DFT results

LiV₂O₅ in Pmn2₁ by r2SCAN+U → modulus of elasticity in shear 31 GPa, Young's modulus of elasticity 79 GPa
AlZr₃N₂ in P6₃/mmc by DFT-PBEsol → calculated VBM–CBM gap 0.00 eV
ScIn₃S₆ in R3 by DD-r2SCANH with spin-orbit coupling → DD-r²SCANH direct–fundamental gap difference E_g,dir − E_g 0.12 eV
Ba₂CaUO₆ in P2₁/c by DD-r2SCANH with spin-orbit coupling → calculated VBM–CBM gap 4.80 eV
CaNi₂As₂ in I4/mmm by DFT-r2SCAN → modulus of elasticity in shear 46 GPa, Young's modulus of elasticity 118 GPa
brownmillerite (Ca₂FeAlO₅) by DFT-r2SCAN → atomic volume 11.9 Å^3/atom
Cd5TeSe4 in Imm2 by r2SCAN+rVV10 → modulus of elasticity in shear 14 GPa, Young's modulus of elasticity 39 GPa
Ti₈C₂N₃ in C2/m by DFT-r2SCAN → crystallographic density D_x 4.84 g cm⁻³, energy above the lowest-energy combination of other phases 30 meV atom⁻¹, energy of cohesion 6.48 eV atom⁻¹, N(E_F) 0.51 per eV per atom
Lu₂CdSe₄ in Fd3̄m by DFT-r2SCAN → formation energy of the most stable exchange antisite pair 1.34 eV
Nb₂C in P3̄m1, dilute Pd solute by DFT-r2SCAN → Nb-site substitutional solution enthalpy of Pd 1.70 eV, solution energy of Pd on the Nb site at saturation 2.23 eV, volume change per Pd atom substituting for Nb -2.7 Å^3, solute–vacancy binding energy of Pd substituting for Nb 1.31 eV
Zr₄GeN₂ in Cmcm, (110) facet by DFT-r2SCAN → surface energy per unit area 1.88 J/m2
CaPdIn₅ in P4/mmm by DFT-r2SCAN → B_0 57 GPa